Formula; System; Method; Remark; Result
amorphous HfO₂ with 6.7 OH/nm²; reaction Ru(dmpd)2 → Ru(dmpd)* + dmpd* (Ru(dmpd)2 = bis(2,4-dimethylpentadienyl)ruthenium), 1.19 nm² surface unit cell; ωB97M-V//r2SCAN+rVV10; "r2SCAN+rVV10 missed its lab check on barriers; a lower path may exist; crowded by its periodic images; one patch of a glass that a learned potential made; other bonds change too; the saddle may be that of another motion"; "surface reaction barrier starting from the adsorbed state 3.06 eV; ETS − E(separated reactants) 1.43 eV"
BPSG (Si₂₈B₆P₄O₇₅ model, Si:B:P = 14:3:2); reaction P-O + H2O → P-OH + H-O of one molecule with one P-O bond, at a single typical bond 1.56 Å long, where the attacked phosphorus has 4 P–O bonds and the leaving oxygen has 1 O–P and 1 O–Si bonds 151° apart; r2SCAN+rVV10; "barely checked against measurements; the glass is a bond-switching model; other bonds change too; probably about 0.2 eV too low, to judge by coupled cluster on molecules; the highest of 2 saddles; the H passes by way of another atom; includes the molecule's move from another atom, where it may react more easily; a higher saddle may lie on the way"; energy barrier relative to the most stable pre-reaction complex at the bond 2.17 eV
wurtzite ZnO(0001) with a bridging hydroxyl coverage of 5.6 OH/nm²; "reaction O-ZnEt* + H2O → O-Zn(OH)* + C2H6 (co-reactant's ligand exchange; following O-H* + ZnEt2 → O-ZnEt* + C2H6; the grafted Zn is bonded to one O and one OH of the surface), surface cell area 1.08 nm²"; r2SCAN+rVV10; "this method missed its lab check on barriers; the barrier may be largely the molecule's release from another site; the polar slab has an unscreened field"; "barrier height referenced to the adsorbed state 1.07 eV; saddle-point energy relative to the separated reactants -0.17 eV; barrier for the back reaction of the adsorbed products 1.21 eV"
SnF₄(001) facet; ligand transfer F* + BCl3 → Cl* + BFCl2, which hands Cl to a top Sn atom (originally bonded to 6 F), surface unit cell of 1.65 nm²; ωB97M-V//r2SCAN+rVV10; r2SCAN+rVV10 missed its lab check on barriers; "E(TS) − E(adsorbed state) 0.48 eV; transition-state energy vs. reactants at infinite separation 0.18 eV; ETS − E_products(ads) 1.48 eV; maximum energy climb along the path through desorption, from any state to a later one 0.48 eV"
(0001) surface of β-Si₃N₄ covered by 6.0 NH₂ and 6.0 NH per nm²; reaction N-H* + WF6 → N-WF5* + HF (first ligand exchange), surface cell area 1.50 nm²; r2SCAN+rVV10; "this method missed its lab check on barriers; other bonds change too"; "barrier height referenced to the adsorbed state 1.03 eV; saddle-point energy relative to the separated reactants -0.05 eV; barrier for the back reaction of the adsorbed products 0.65 eV; overall barrier height, largest energy difference between any state and a later, higher one, counting desorption 1.03 eV"
hydroxylated m-ZrO₂(-111) with 4.5 × 10¹⁴ bridging OH/cm²; reaction O-H* + Ru(EtCp)(NC4H4) → O-Ru(EtCp)* + pyrrole (Ru(EtCp)(NC4H4) = (ethylcyclopentadienyl)(pyrrolyl)ruthenium), 1.33 nm² surface unit cell; optB88-vdW//r2SCAN+rVV10; "r2SCAN+rVV10 missed its lab check on barriers; a higher saddle may lie on the way; a lower path may exist"; "surface reaction barrier starting from the adsorbed state 1.53 eV; ETS − E(separated reactants) -0.18 eV"
α-cristobalite SiO2(101) with 4.9 single silanols per nm²; "etch step (*CH2)(*O)2SiF + HCl(g) → (*O)2SiClF + *CH3 (HCl breaking the Si-C back bond; CH2 in place of one of the site's O neighbours), 1.63 nm² cell"; RPBE//r2SCAN+rVV10; r2SCAN+rVV10 missed its lab check on barriers; "E(TS) − E(adsorbed state) 2.40 eV; transition-state energy vs. reactants at infinite separation 2.24 eV; barrier height for the reverse reaction 1.18 eV"
amorphous Al₂O₃ with 7.2 OH/nm²; "reaction C2F3O2* + H2 → CF3COOH + H* at a full inhibitor layer of CF3COOH (bound by CF3COOH + OH* → C2O2F3* + H2O; 3.6 per nm²), 1.11 nm² surface unit cell"; rev-vdW-DF2//r2SCAN+rVV10; "r2SCAN+rVV10 missed its lab check on layers' densities and losses; one patch of a glass that a learned potential made; the slab has a lower form"; "surface reaction barrier starting from the adsorbed state 1.96 eV; ETS − E(separated reactants) 1.84 eV; reaction energy to the adsorbed products, relative to the separated reactants 1.20 eV; reaction energy including product desorption, relative to the separated reactants 1.99 eV; desorption energy E_des of the gas-phase product 0.79 eV"
(2×1) Si(100) with H on every dimer atom, one each; "etch step H2O2(g) → H2O (near the surface, with no covalent bond to it) + O (on its neighbour Si and a further Si), with the surface's Si-Si parted (the first reaction of H2O2 near the Ge-Si back bond of (*Si)2(*SiH)GeH; Ge in place of the reacting Si atom), surface unit cell of 1.18 nm²"; RPBE//r2SCAN+rVV10; "r2SCAN+rVV10 missed its lab check on barriers; another bond may react more easily"; "E(TS) − E(adsorbed state) 0.86 eV; transition-state energy vs. reactants at infinite separation 1.00 eV; barrier height for the reverse reaction 4.95 eV; overall activation energy, taken as the largest climb from any state to a later one 1.00 eV"
amorphous MoO₃ with 4.1 × 10¹⁴ OH/cm² (model of Mo native oxide); "reaction C6H6N* + H* → aniline at a full inhibitor layer of aniline (bound by aniline + OH* → C6H6N* + H2O; 2.7 per nm²), 1.46 nm² surface unit cell"; rev-vdW-DF2//r2SCAN+rVV10; "r2SCAN+rVV10 missed its lab check on layers' densities and losses; from a constrained structure, not a true saddle; one patch of a glass that a learned potential made"; activation energy 0.60 eV
β2(2×4) reconstruction of otherwise bare GaAs(001); reaction H* + H* → H2(g) (recombinative desorption) at a threefold atom at the trench's edge and the dimer atom that it bears (Ga-H and As-H), surface cell area 2.55 nm²; rev-vdW-DF2//r2SCAN+rVV10; "r2SCAN+rVV10 missed its lab check on barriers; a higher saddle may lie on the way"; "activation barrier 1.44 eV; barrier for the back reaction of the adsorbed products 1.43 eV"
2×1-reconstructed clean Ge(001); "reaction C2H4(g) → C2H4* (addition to dangling bonds; one C atom bonds to each site) at neighbouring atoms of two dimers in one row (bare Ge and bare Ge), surface cell area 2.56 nm²"; RPBE//r2SCAN+rVV10; r2SCAN+rVV10 missed its lab check on barriers; "barrier height referenced to the adsorbed state 0.26 eV; saddle-point energy relative to the separated reactants 0.20 eV; reverse activation barrier Ea(rev) 0.58 eV"
bare Mo(110); reaction Ru(EtCp)2 → Ru(EtCp)* + EtCp* (Ru(EtCp)2 = bis(ethylcyclopentadienyl)ruthenium), 1.12 nm² cell; RPBE//r2SCAN+rVV10; "r2SCAN+rVV10 missed its lab check on barriers; a higher saddle may lie on the way; crowded by its periodic images; the adsorbed molecule has a nearly broken bond"; surface reaction barrier starting from the adsorbed state 0.55 eV
adsorbate-free Si-terminated Ge(001) surface with 2×1 periodicity; reaction SiH3CH3(g) → SiH2CH3* + H* (dissociative adsorption) at the two atoms of one dimer (bare Si and bare Si), surface cell area 2.56 nm²; rev-vdW-DF2//r2SCAN+rVV10; r2SCAN+rVV10 missed its lab check on barriers; "barrier height referenced to the adsorbed state 0.36 eV; saddle-point energy relative to the separated reactants -0.15 eV; reverse activation barrier Ea(rev) 1.88 eV; overall reaction barrier, maximum energy rise from any state to a subsequent state 0.36 eV"
clean GaN(10-10); "reaction GeH4(g) → GeH3* + H* (dissociative adsorption; GeH3 goes to the N atom and H to the Ga atom) at two bonded surface atoms (bare Ga and bare N), 1.32 nm² cell"; HSE06-D3(BJ)//r2SCAN+rVV10; r2SCAN+rVV10 missed its lab check on barriers; "barrier height referenced to the adsorbed state 0.35 eV; saddle-point energy relative to the separated reactants -0.19 eV; reverse activation barrier Ea(rev) 1.98 eV; overall reaction barrier, maximum energy rise from any state to a subsequent state 0.35 eV"
clean W(110); "reaction [C2H3O2]* + MoOF4 → F* + [C2H3O2]MoOF3* at a full inhibitor layer of acetic acid (bound by AcOH → C2H3O2* + ½ H2; 7.4 per nm²), 1.48 nm² surface unit cell"; rev-vdW-DF2//r2SCAN+rVV10; "not checked against measurements; a higher saddle may lie on the way; from a constrained structure, not a true saddle; the adsorbed precursor is ionized, so this holds only at about one per cell"; surface reaction barrier starting from the adsorbed state 2.52 eV
amorphous InGaZnO4 with 6.9 OH per nm²; reaction O-H* + WF6 → O-WF5* + HF (first ligand exchange), 1.16 nm² cell; RPBE//r2SCAN+rVV10; "r2SCAN+rVV10 missed its lab check on barriers; a lower path may exist; one patch of a glass that a learned potential made; other bonds change too"; "barrier height referenced to the adsorbed state 0.08 eV; saddle-point energy relative to the separated reactants 0.04 eV; barrier for the back reaction of the adsorbed products 0.67 eV; overall barrier height, largest energy difference between any state and a later, higher one, counting desorption 0.38 eV"
hydrogenated amorphous silicon, with 10% H (modelled as H12Si108); reaction Si-H + H2O → Si-OH + H2 of one molecule with one Si-H bond, at one 1.5 Å bond picked for a low product, with the attacked Si bonded to 1 H and 3 Si, and the leaving H to 1 Si; PBE0-D3(BJ) on r2SCAN+rVV10 geometries; "barely checked against measurements; a learned potential made the glass; probably about 0.2 eV too low, to judge by coupled cluster on molecules"; energy barrier relative to the most stable pre-reaction complex at the bond 1.46 eV
clean (100) surface of TiN; "reaction BuNH2 → C4H10N* + H* (by C-H scission, with the H going to the surface's N; BuNH2 = butylamine), 1.16 nm² surface unit cell"; rev-vdW-DF2//r2SCAN+rVV10; r2SCAN+rVV10 missed its lab check on barriers; "surface reaction barrier starting from the adsorbed state 1.36 eV; ETS − E(separated reactants) 0.17 eV"
amorphous Ta₂O₅ with 4.7 OH/nm²; "reaction O-H* + Ru(EtCp)2 → O-Ru(EtCp)* + EtCpH (Ru(EtCp)2 = bis(ethylcyclopentadienyl)ruthenium) at a full inhibitor layer of (dimethylamino)trimethylsilane (bound by SiMe3(NMe2) + H* → SiC3H9* + C2H7N; 3.9 per nm²), less one molecule per cell,, 1.27 nm² surface unit cell"; ωB97M-V//r2SCAN+rVV10; "not checked against measurements; crowded by its periodic images; one patch of a glass that a learned potential made; the slab has a lower form"; surface reaction barrier starting from the adsorbed state 2.70 eV
clean Ru(0001); "reaction C2H3O2* + H2 → AcOH + H* at a full inhibitor layer of acetic acid (bound by AcOH → C2H3O2* + ½ H2; 7.6 per nm²), 1.57 nm² surface unit cell"; RPBE//r2SCAN+rVV10; "r2SCAN+rVV10 missed its lab check on layers' densities and losses; includes a rearrangement of the surface"; surface reaction barrier starting from the adsorbed state 1.10 eV
amorphous TiO₂ with 4.1 OH/nm²; reaction MoOCl4 → MoOCl3* + Cl*, 1.46 nm² surface unit cell; optB88-vdW//r2SCAN+rVV10; "r2SCAN+rVV10 missed its lab check on barriers; a lower path may exist; one patch of a glass that a learned potential made"; "surface reaction barrier starting from the adsorbed state 0.53 eV; ETS − E(separated reactants) -0.65 eV"